Relaxed structures from a DFT study of these cases:
- the etch step (*Si)2(*SiCl)SiCl + Cl2(g) → (*Si)2SiCl2 + *SiCl2 (Cl2 breaking the Si-Si dimer bond; biaxially strained by -2%) on Si(100)-(2×1), with one Cl on each dimer atom
- the etch step Cl2(g) → Cl (held as an anion, near the surface but with no covalent bond to it) + Cl (on the site's own Si and its neighbour Si), with the surface's Si-Si (the named bond) parted (the first reaction of Cl2 near the Si-Si dimer bond of (*Si)2(*SiCl)SiCl; biaxially strained by -2%) on Si(100)-(2×1), with one Cl on each dimer atom

They can include metastable forms, forms that only their symmetry keeps from distorting, and reference structures, such as a clean host or a free molecule. Many lattices were held, and may come from another functional. Learned potentials proposed many of the starting structures, and made any amorphous part.

A slab (10 Cl, 16 H and 56 Si atoms), relaxed in r2SCAN+rVV10 with the first 32 atoms held:
82
Lattice="10.6541 0 0 0 10.6541 0 0 0 27.5" pbc="T T F"
H 0.789 0.789 6.004
H 6.115 0.788 6
H 1.874 1.874 6.004
H 7.203 1.876 6
H 3.453 3.453 6.004
H 8.778 3.451 6
H 4.538 4.538 6.004
H 9.866 4.539 6
H 0.788 6.115 6
H 6.116 6.116 6.004
H 1.876 7.203 6
H 7.201 7.201 6.004
H 3.451 8.778 6
H 8.78 8.78 6.004
H 4.539 9.866 6
H 9.865 9.865 6.004
Si 0 0 6.927
Si 5.327 0 6.927
Si 2.663 2.663 6.927
Si 7.99 2.663 6.927
Si 0 5.327 6.927
Si 5.327 5.327 6.927
Si 2.663 7.99 6.927
Si 7.99 7.99 6.927
Si 3.995 1.332 8.286
Si 9.322 1.332 8.286
Si 1.332 3.995 8.286
Si 6.659 3.995 8.286
Si 3.995 6.659 8.286
Si 9.322 6.659 8.286
Si 1.332 9.322 8.286
Si 6.659 9.322 8.286
Si 7.969 0.021 9.663
Si 5.348 2.643 9.664
Si 10.633 2.684 9.664
Si 2.644 5.346 9.663
Si 8.011 5.306 9.663
Si 0.021 7.97 9.663
Si 5.307 8.011 9.664
Si 2.683 10.634 9.663
Si 1.331 1.332 10.971
Si 3.995 3.995 10.972
Si 6.66 6.658 10.97
Si 9.321 9.322 10.968
Si 6.66 1.331 11.109
Si 9.321 3.995 11.108
Si 1.332 6.657 11.107
Si 3.995 9.324 11.107
Si 10.651 0 12.314
Si 2.663 2.663 12.318
Si 5.33 5.326 12.316
Si 7.99 7.991 12.315
Si 5.327 0.001 12.519
Si 7.99 2.664 12.52
Si -0.001 5.326 12.518
Si 2.663 7.991 12.514
Si 9.379 1.277 13.803
Si 3.942 1.389 13.803
Si 1.387 3.941 13.802
Si 6.601 4.048 13.805
Si 4.055 6.608 13.794
Si 9.268 6.715 13.799
Si 6.714 9.267 13.8
Si 1.272 9.374 13.794
Si 2.188 0.469 15.035
Si 0.491 2.175 15.039
Si 4.84 3.15 15.047
Si 3.144 4.856 15.032
Si 7.511 5.808 15.036
Si 5.812 7.508 15.04
Si 10.17 8.474 15.041
Si 8.469 10.174 15.039
Cl 2.633 5.389 16.946
Cl 2.7 10.576 16.945
Cl 7.95 0.026 16.962
Cl 5.324 2.657 16.981
Cl 10.619 2.674 16.971
Cl 8.023 5.311 16.962
Cl 0.011 7.98 16.973
Cl 5.32 7.997 16.973
Cl 2.237 2.645 19.256
Cl 3.791 2.688 20.505

A slab (10 Cl, 16 H and 56 Si atoms), relaxed in r2SCAN+rVV10 with the first 32 atoms held:
82
Lattice="10.6541 0 0 0 10.6541 0 0 0 27.5" pbc="T T F"
H 0.789 0.789 6.004
H 6.115 0.788 6
H 1.874 1.874 6.004
H 7.203 1.876 6
H 3.453 3.453 6.004
H 8.778 3.451 6
H 4.538 4.538 6.004
H 9.866 4.539 6
H 0.788 6.115 6
H 6.116 6.116 6.004
H 1.876 7.203 6
H 7.201 7.201 6.004
H 3.451 8.778 6
H 8.78 8.78 6.004
H 4.539 9.866 6
H 9.865 9.865 6.004
Si 0 0 6.927
Si 5.327 0 6.927
Si 2.663 2.663 6.927
Si 7.99 2.663 6.927
Si 0 5.327 6.927
Si 5.327 5.327 6.927
Si 2.663 7.99 6.927
Si 7.99 7.99 6.927
Si 3.995 1.332 8.286
Si 9.322 1.332 8.286
Si 1.332 3.995 8.286
Si 6.659 3.995 8.286
Si 3.995 6.659 8.286
Si 9.322 6.659 8.286
Si 1.332 9.322 8.286
Si 6.659 9.322 8.286
Si 7.97 0.021 9.663
Si 5.347 2.643 9.663
Si 10.633 2.684 9.663
Si 2.643 5.347 9.663
Si 8.011 5.307 9.663
Si 0.02 7.97 9.663
Si 5.307 8.011 9.663
Si 2.684 10.633 9.663
Si 1.33 1.33 10.969
Si 3.995 3.995 10.971
Si 6.659 6.659 10.971
Si 9.323 9.322 10.971
Si 6.659 1.332 11.107
Si 9.322 3.996 11.107
Si 1.332 6.659 11.107
Si 3.995 9.322 11.107
Si 0 -0.001 12.317
Si 2.662 2.661 12.313
Si 5.327 5.327 12.316
Si 7.991 7.99 12.316
Si 5.327 0 12.517
Si 7.991 2.664 12.518
Si 0 5.327 12.516
Si 2.664 7.991 12.518
Si 9.378 1.277 13.801
Si 3.94 1.387 13.797
Si 1.387 3.938 13.796
Si 6.603 4.049 13.801
Si 4.05 6.603 13.801
Si 9.269 6.714 13.8
Si 6.714 9.268 13.8
Si 1.277 9.377 13.801
Si 2.183 0.482 15.038
Si 0.483 2.182 15.039
Si 4.844 3.144 15.039
Si 3.142 4.844 15.036
Si 7.51 5.808 15.037
Si 5.81 7.508 15.037
Si 10.173 8.473 15.04
Si 8.472 10.173 15.039
Cl 7.97 0.02 16.966
Cl 5.349 2.631 16.962
Cl 10.637 2.683 16.968
Cl 8.018 5.308 16.965
Cl 2.618 5.351 16.955
Cl 0.018 7.977 16.97
Cl 5.31 8.017 16.967
Cl 2.688 10.635 16.966
Cl 5.28 5.429 19.423
Cl 4.084 4.045 20.206

A slab (10 Cl, 16 H and 56 Si atoms), relaxed in r2SCAN+rVV10 with the first 32 atoms held:
82
Lattice="10.6541 0 0 0 10.6541 0 0 0 27.5" pbc="T T F"
H 0.789 0.789 6.004
H 6.115 0.788 6
H 1.874 1.874 6.004
H 7.203 1.876 6
H 3.453 3.453 6.004
H 8.778 3.451 6
H 4.538 4.538 6.004
H 9.866 4.539 6
H 0.788 6.115 6
H 6.116 6.116 6.004
H 1.876 7.203 6
H 7.201 7.201 6.004
H 3.451 8.778 6
H 8.78 8.78 6.004
H 4.539 9.866 6
H 9.865 9.865 6.004
Si 0 0 6.927
Si 5.327 0 6.927
Si 2.663 2.663 6.927
Si 7.99 2.663 6.927
Si 0 5.327 6.927
Si 5.327 5.327 6.927
Si 2.663 7.99 6.927
Si 7.99 7.99 6.927
Si 3.995 1.332 8.286
Si 9.322 1.332 8.286
Si 1.332 3.995 8.286
Si 6.659 3.995 8.286
Si 3.995 6.659 8.286
Si 9.322 6.659 8.286
Si 1.332 9.322 8.286
Si 6.659 9.322 8.286
Si 2.664 0.009 9.646
Si 5.326 7.982 9.646
Si 7.967 0.027 9.656
Si 5.35 2.655 9.661
Si 10.631 2.688 9.69
Si 2.64 5.335 9.661
Si 8.014 5.302 9.69
Si 0.024 7.964 9.656
Si 9.323 9.323 10.944
Si 1.344 1.347 11.011
Si 3.995 3.995 10.98
Si 6.648 6.643 11.01
Si 3.995 9.323 11.002
Si 6.678 1.365 11.097
Si 1.313 6.627 11.097
Si 9.322 3.995 11.166
Si 10.589 0.041 12.306
Si 8.057 7.95 12.304
Si 2.764 2.612 12.369
Si 5.227 5.379 12.367
Si 2.616 8.067 12.392
Si 5.375 10.579 12.393
Si 7.918 2.719 12.591
Si 0.073 5.271 12.591
Si 1.193 9.344 13.715
Si 6.8 9.302 13.714
Si 3.993 1.157 13.763
Si 9.378 1.348 13.839
Si 9.269 6.644 13.838
Si 4 6.835 13.761
Si 1.564 3.902 13.881
Si 6.428 4.09 13.88
Si 2.166 0.338 14.997
Si 5.827 7.654 14.995
Si 10.133 8.459 15.024
Si 8.51 10.189 15.026
Si 0.562 2.139 15.065
Si 7.431 5.853 15.063
Si 5.128 2.586 15.198
Si 2.867 5.406 15.196
Cl 6.651 2.169 16.482
Cl 1.346 5.829 16.482
Cl 3.531 2.612 16.582
Cl 4.465 5.377 16.577
Cl 5.423 8.433 16.853
Cl 2.564 10.212 16.856
Cl 0.016 2.536 17.009
Cl 7.978 5.458 17.007
Cl 10.464 8.283 17.044
Cl 8.178 10.364 17.046

A slab (10 Cl, 16 H and 56 Si atoms), relaxed in r2SCAN+rVV10 with the first 32 atoms held:
82
Lattice="10.6541 0 0 0 10.6541 0 0 0 30" pbc="T T F"
H 0.789 0.789 6.004
H 6.115 0.788 6
H 1.874 1.874 6.004
H 7.203 1.876 6
H 3.453 3.453 6.004
H 8.778 3.451 6
H 4.538 4.538 6.004
H 9.866 4.539 6
H 0.788 6.115 6
H 6.116 6.116 6.004
H 1.876 7.203 6
H 7.201 7.201 6.004
H 3.451 8.778 6
H 8.78 8.78 6.004
H 4.539 9.866 6
H 9.865 9.865 6.004
Si 0 0 6.927
Si 5.327 0 6.927
Si 2.663 2.663 6.927
Si 7.99 2.663 6.927
Si 0 5.327 6.927
Si 5.327 5.327 6.927
Si 2.663 7.99 6.927
Si 7.99 7.99 6.927
Si 3.995 1.332 8.286
Si 9.322 1.332 8.286
Si 1.332 3.995 8.286
Si 6.659 3.995 8.286
Si 3.995 6.659 8.286
Si 9.322 6.659 8.286
Si 1.332 9.322 8.286
Si 6.659 9.322 8.286
Si 7.97 0.021 9.663
Si 5.348 2.643 9.663
Si 10.633 2.684 9.664
Si 2.643 5.348 9.662
Si 8.011 5.308 9.663
Si 0.019 7.97 9.663
Si 5.306 8.012 9.663
Si 2.683 10.634 9.664
Si 1.331 1.332 10.972
Si 3.996 3.996 10.968
Si 6.662 6.662 10.968
Si 9.321 9.324 10.97
Si 6.659 1.332 11.108
Si 9.321 3.996 11.108
Si 1.33 6.657 11.106
Si 3.995 9.323 11.109
Si 10.65 0.001 12.316
Si 2.664 2.665 12.315
Si 5.33 5.33 12.31
Si 7.991 7.993 12.317
Si 5.327 0.003 12.52
Si 7.989 2.662 12.52
Si 0 5.325 12.519
Si 2.661 7.989 12.514
Si 9.378 1.278 13.806
Si 3.938 1.388 13.803
Si 1.387 3.939 13.801
Si 6.6 4.051 13.798
Si 4.053 6.605 13.793
Si 9.266 6.714 13.8
Si 6.714 9.269 13.803
Si 1.272 9.375 13.796
Si 2.182 0.473 15.037
Si 0.486 2.181 15.047
Si 4.838 3.152 15.041
Si 3.14 4.857 15.037
Si 7.506 5.809 15.037
Si 5.808 7.51 15.039
Si 10.172 8.47 15.043
Si 8.474 10.174 15.045
Cl 2.627 5.411 16.944
Cl 7.985 0.027 16.976
Cl 5.382 2.642 16.966
Cl 0.005 2.684 16.978
Cl 8.006 5.305 16.964
Cl 0.012 7.967 16.971
Cl 5.315 8.01 16.969
Cl 2.686 10.594 16.953
Cl 3.122 2.711 19.251
Cl 1.551 2.812 20.473

A slab (10 Cl, 16 H and 56 Si atoms), relaxed in r2SCAN+rVV10 with the first 32 atoms held:
82
Lattice="10.6541 0 0 0 10.6541 0 0 0 30" pbc="T T F"
H 0.789 0.789 6.004
H 6.115 0.788 6
H 1.874 1.874 6.004
H 7.203 1.876 6
H 3.453 3.453 6.004
H 8.778 3.451 6
H 4.538 4.538 6.004
H 9.866 4.539 6
H 0.788 6.115 6
H 6.116 6.116 6.004
H 1.876 7.203 6
H 7.201 7.201 6.004
H 3.451 8.778 6
H 8.78 8.78 6.004
H 4.539 9.866 6
H 9.865 9.865 6.004
Si 0 0 6.927
Si 5.327 0 6.927
Si 2.663 2.663 6.927
Si 7.99 2.663 6.927
Si 0 5.327 6.927
Si 5.327 5.327 6.927
Si 2.663 7.99 6.927
Si 7.99 7.99 6.927
Si 3.995 1.332 8.286
Si 9.322 1.332 8.286
Si 1.332 3.995 8.286
Si 6.659 3.995 8.286
Si 3.995 6.659 8.286
Si 9.322 6.659 8.286
Si 1.332 9.322 8.286
Si 6.659 9.322 8.286
Si 7.978 0.012 9.672
Si 5.359 2.633 9.656
Si 10.636 2.681 9.66
Si 8.008 5.313 9.66
Si 2.633 5.357 9.658
Si 0.012 7.978 9.673
Si 5.31 8.008 9.662
Si 2.679 10.636 9.659
Si 3.998 3.995 10.932
Si 1.313 1.312 10.973
Si 6.676 6.675 10.977
Si 9.321 9.323 11.008
Si 6.665 1.325 11.113
Si 9.324 3.999 11.091
Si 1.325 6.664 11.114
Si 3.99 9.321 11.091
Si 2.674 2.659 12.264
Si 5.328 5.317 12.273
Si 7.991 7.991 12.371
Si 10.653 10.653 12.369
Si 8.014 2.662 12.507
Si 10.631 5.335 12.516
Si 2.654 8.011 12.514
Si 5.329 10.629 12.506
Si 3.899 1.352 13.739
Si 1.36 3.88 13.728
Si 6.636 4.087 13.744
Si 4.102 6.633 13.734
Si 9.368 1.292 13.85
Si 9.277 6.713 13.864
Si 6.698 9.277 13.852
Si 1.272 9.361 13.862
Si 5.128 2.856 14.985
Si 2.773 5.21 14.973
Si 2.186 0.481 15.068
Si 0.492 2.185 15.077
Si 7.501 5.803 15.073
Si 5.801 7.501 15.08
Si 10.141 8.499 15.109
Si 8.461 10.184 15.084
Cl 1.638 6.307 16.216
Cl 6.093 1.875 16.479
Cl 3.923 4.081 16.452
Cl 2.769 0.046 16.98
Cl 0.1 2.797 16.983
Cl 7.939 5.219 16.983
Cl 5.192 7.896 16.986
Cl 10.378 8.265 17.138
Cl 8.163 10.487 17.091
Cl 3.096 4.975 18.756

A slab (10 Cl, 16 H and 56 Si atoms), relaxed in r2SCAN+rVV10 with the first 32 atoms held:
82
Lattice="10.6541 0 0 0 10.6541 0 0 0 30" pbc="T T F"
H 0.789 0.789 6.004
H 6.115 0.788 6
H 1.874 1.874 6.004
H 7.203 1.876 6
H 3.453 3.453 6.004
H 8.778 3.451 6
H 4.538 4.538 6.004
H 9.866 4.539 6
H 0.788 6.115 6
H 6.116 6.116 6.004
H 1.876 7.203 6
H 7.201 7.201 6.004
H 3.451 8.778 6
H 8.78 8.78 6.004
H 4.539 9.866 6
H 9.865 9.865 6.004
Si 0 0 6.927
Si 5.327 0 6.927
Si 2.663 2.663 6.927
Si 7.99 2.663 6.927
Si 0 5.327 6.927
Si 5.327 5.327 6.927
Si 2.663 7.99 6.927
Si 7.99 7.99 6.927
Si 3.995 1.332 8.286
Si 9.322 1.332 8.286
Si 1.332 3.995 8.286
Si 6.659 3.995 8.286
Si 3.995 6.659 8.286
Si 9.322 6.659 8.286
Si 1.332 9.322 8.286
Si 6.659 9.322 8.286
Si 7.969 0.021 9.662
Si 5.348 2.642 9.664
Si 10.633 2.684 9.663
Si 2.643 5.347 9.663
Si 8.012 5.305 9.662
Si 0.021 7.969 9.663
Si 5.306 8.012 9.663
Si 2.684 10.634 9.663
Si 1.331 1.331 10.969
Si 3.994 3.994 10.97
Si 6.659 6.657 10.966
Si 9.321 9.321 10.967
Si 6.66 1.331 11.109
Si 9.321 3.994 11.108
Si 1.332 6.656 11.107
Si 3.995 9.323 11.107
Si 10.652 -0.001 12.312
Si 2.661 2.662 12.316
Si 5.329 5.325 12.312
Si 7.99 7.989 12.312
Si 5.327 -0.001 12.518
Si 7.99 2.663 12.521
Si -0.001 5.324 12.518
Si 2.663 7.989 12.515
Si 9.379 1.274 13.802
Si 3.941 1.388 13.8
Si 1.387 3.939 13.804
Si 6.6 4.049 13.802
Si 4.055 6.605 13.794
Si 9.267 6.714 13.797
Si 6.715 9.265 13.798
Si 1.273 9.375 13.794
Si 2.188 0.47 15.036
Si 0.489 2.174 15.041
Si 4.841 3.147 15.045
Si 3.145 4.853 15.035
Si 7.511 5.807 15.036
Si 5.811 7.507 15.039
Si 10.171 8.472 15.039
Si 8.47 10.172 15.04
Cl 2.698 10.582 16.948
Cl 7.958 0.024 16.965
Cl 5.331 2.645 16.975
Cl 10.618 2.671 16.974
Cl 8.026 5.301 16.96
Cl 2.641 5.386 16.952
Cl 0.018 7.969 16.966
Cl 5.317 8.009 16.968
Cl 2.233 2.647 19.274
Cl 3.783 2.701 20.524

A slab (10 Cl, 16 H and 56 Si atoms), relaxed in r2SCAN+rVV10 with the first 32 atoms held:
82
Lattice="10.6541 0 0 0 10.6541 0 0 0 30" pbc="T T F"
H 0.789 0.789 6.004
H 6.115 0.788 6
H 1.874 1.874 6.004
H 7.203 1.876 6
H 3.453 3.453 6.004
H 8.778 3.451 6
H 4.538 4.538 6.004
H 9.866 4.539 6
H 0.788 6.115 6
H 6.116 6.116 6.004
H 1.876 7.203 6
H 7.201 7.201 6.004
H 3.451 8.778 6
H 8.78 8.78 6.004
H 4.539 9.866 6
H 9.865 9.865 6.004
Si 0 0 6.927
Si 5.327 0 6.927
Si 2.663 2.663 6.927
Si 7.99 2.663 6.927
Si 0 5.327 6.927
Si 5.327 5.327 6.927
Si 2.663 7.99 6.927
Si 7.99 7.99 6.927
Si 3.995 1.332 8.286
Si 9.322 1.332 8.286
Si 1.332 3.995 8.286
Si 6.659 3.995 8.286
Si 3.995 6.659 8.286
Si 9.322 6.659 8.286
Si 1.332 9.322 8.286
Si 6.659 9.322 8.286
Si 7.97 0.02 9.664
Si 5.348 2.643 9.662
Si 10.632 2.685 9.663
Si 2.642 5.348 9.663
Si 8.012 5.306 9.663
Si 0.021 7.969 9.662
Si 5.306 8.011 9.663
Si 2.684 10.633 9.663
Si 1.329 1.33 10.967
Si 3.995 3.995 10.967
Si 6.658 6.658 10.969
Si 9.323 9.321 10.968
Si 6.659 1.333 11.107
Si 9.322 3.995 11.109
Si 1.33 6.658 11.108
Si 3.995 9.321 11.108
Si 2.662 2.662 12.309
Si 5.327 5.325 12.313
Si 7.992 7.987 12.314
Si 10.653 10.653 12.314
Si 5.327 0 12.515
Si 7.99 2.664 12.519
Si 10.652 5.328 12.521
Si 2.661 7.99 12.518
Si 9.378 1.276 13.799
Si 3.936 1.386 13.794
Si 1.389 3.939 13.797
Si 6.603 4.053 13.801
Si 4.052 6.604 13.798
Si 9.264 6.712 13.806
Si 6.718 9.269 13.794
Si 1.275 9.377 13.8
Si 2.181 0.481 15.039
Si 0.483 2.182 15.037
Si 4.848 3.137 15.037
Si 3.15 4.842 15.036
Si 7.502 5.81 15.048
Si 5.808 7.517 15.035
Si 10.171 8.471 15.041
Si 8.473 10.173 15.04
Cl 5.355 2.596 16.95
Cl 5.294 8.049 16.949
Cl 7.976 0.021 16.968
Cl 10.637 2.692 16.963
Cl 7.982 5.306 16.98
Cl 2.611 5.358 16.959
Cl 0.017 7.967 16.969
Cl 2.677 10.633 16.968
Cl 4.824 5.286 19.292
Cl 6.315 5.073 20.599

A slab (10 Cl, 16 H and 56 Si atoms), relaxed in r2SCAN+rVV10 with the first 32 atoms held:
82
Lattice="10.6541 0 0 0 10.6541 0 0 0 30" pbc="T T F"
H 0.789 0.789 6.004
H 6.115 0.788 6
H 1.874 1.874 6.004
H 7.203 1.876 6
H 3.453 3.453 6.004
H 8.778 3.451 6
H 4.538 4.538 6.004
H 9.866 4.539 6
H 0.788 6.115 6
H 6.116 6.116 6.004
H 1.876 7.203 6
H 7.201 7.201 6.004
H 3.451 8.778 6
H 8.78 8.78 6.004
H 4.539 9.866 6
H 9.865 9.865 6.004
Si 0 0 6.927
Si 5.327 0 6.927
Si 2.663 2.663 6.927
Si 7.99 2.663 6.927
Si 0 5.327 6.927
Si 5.327 5.327 6.927
Si 2.663 7.99 6.927
Si 7.99 7.99 6.927
Si 3.995 1.332 8.286
Si 9.322 1.332 8.286
Si 1.332 3.995 8.286
Si 6.659 3.995 8.286
Si 3.995 6.659 8.286
Si 9.322 6.659 8.286
Si 1.332 9.322 8.286
Si 6.659 9.322 8.286
Si 7.971 0.02 9.663
Si 5.348 2.642 9.663
Si 10.633 2.684 9.662
Si 2.643 5.348 9.663
Si 8.012 5.306 9.663
Si 0.021 7.969 9.663
Si 5.306 8.012 9.662
Si 2.684 10.633 9.663
Si 1.33 1.331 10.968
Si 3.995 3.995 10.967
Si 6.659 6.66 10.966
Si 9.323 9.321 10.969
Si 6.659 1.331 11.107
Si 9.323 3.994 11.107
Si 1.332 6.658 11.108
Si 3.995 9.321 11.108
Si 2.662 2.664 12.312
Si 5.325 5.33 12.31
Si 7.991 7.99 12.313
Si 0 10.653 12.315
Si 7.992 2.662 12.517
Si 0 5.326 12.518
Si 2.663 7.99 12.519
Si 5.329 10.652 12.517
Si 9.377 1.273 13.801
Si 3.938 1.384 13.794
Si 1.386 3.939 13.8
Si 6.606 4.055 13.791
Si 4.05 6.602 13.801
Si 9.267 6.714 13.798
Si 6.715 9.265 13.8
Si 1.277 9.378 13.801
Si 2.182 0.484 15.041
Si 0.479 2.181 15.039
Si 4.847 3.146 15.021
Si 3.145 4.843 15.04
Si 7.509 5.81 15.038
Si 5.808 7.508 15.04
Si 10.173 8.471 15.04
Si 8.471 10.17 15.044
Cl 5.402 2.643 16.941
Cl 2.695 0 16.969
Cl 7.967 0.012 16.972
Cl 10.625 2.685 16.963
Cl 2.651 5.324 16.975
Cl 8.019 5.309 16.964
Cl 0.032 7.964 16.962
Cl 5.302 8.012 16.965
Cl 4.036 2.073 19.727
Cl 3.63 1.553 21.608

A slab (10 Cl, 16 H and 56 Si atoms), relaxed in r2SCAN+rVV10 with the first 32 atoms held:
82
Lattice="10.6541 0 0 0 10.6541 0 0 0 27.5" pbc="T T F"
H 0.789 0.789 6.004
H 6.115 0.788 6
H 1.874 1.874 6.004
H 7.203 1.876 6
H 3.453 3.453 6.004
H 8.778 3.451 6
H 4.538 4.538 6.004
H 9.866 4.539 6
H 0.788 6.115 6
H 6.116 6.116 6.004
H 1.876 7.203 6
H 7.201 7.201 6.004
H 3.451 8.778 6
H 8.78 8.78 6.004
H 4.539 9.866 6
H 9.865 9.865 6.004
Si 0 0 6.927
Si 5.327 0 6.927
Si 2.663 2.663 6.927
Si 7.99 2.663 6.927
Si 0 5.327 6.927
Si 5.327 5.327 6.927
Si 2.663 7.99 6.927
Si 7.99 7.99 6.927
Si 3.995 1.332 8.286
Si 9.322 1.332 8.286
Si 1.332 3.995 8.286
Si 6.659 3.995 8.286
Si 3.995 6.659 8.286
Si 9.322 6.659 8.286
Si 1.332 9.322 8.286
Si 6.659 9.322 8.286
Si 2.674 0.005 9.692
Si 7.978 0.009 9.659
Si 5.343 2.635 9.666
Si 0.003 2.664 9.65
Si 7.999 5.315 9.661
Si 2.64 5.355 9.654
Si 0.027 7.964 9.666
Si 5.299 8.013 9.656
Si 1.337 1.371 11.041
Si 3.974 3.993 10.956
Si 9.339 3.977 11.045
Si 6.633 6.661 10.974
Si 9.333 9.32 10.973
Si 6.654 1.305 11.095
Si 1.356 6.668 11.114
Si 3.989 9.312 11.106
Si 5.306 5.293 12.306
Si 7.951 8.016 12.301
Si 0.028 10.618 12.343
Si 8.058 2.61 12.441
Si 2.623 2.796 12.403
Si 10.639 5.312 12.455
Si 5.314 10.642 12.521
Si 2.707 7.968 12.554
Si 6.71 4.037 13.66
Si 9.259 6.699 13.699
Si 9.393 1.245 13.803
Si 3.89 1.4 13.757
Si 6.716 9.278 13.846
Si 1.316 4.084 13.935
Si 4.103 6.548 13.856
Si 1.305 9.347 13.858
Si 5.331 2.745 14.971
Si 7.57 5.747 14.978
Si 10.14 8.398 14.994
Si 2.165 0.524 15.062
Si 0.44 2.202 15.072
Si 5.898 7.456 15.058
Si 8.526 10.122 15.07
Si 2.541 5.596 15.371
Cl 2.487 7.627 16.043
Cl 6.329 1.548 16.274
Cl 4.474 4.06 16.356
Cl 8.028 5.038 16.851
Cl 10.206 7.701 16.932
Cl 2.749 0.166 17.003
Cl 10.414 2.389 17
Cl 5.604 7.891 17.047
Cl 8.369 10.288 17.123
Cl 1.755 4.941 17.198
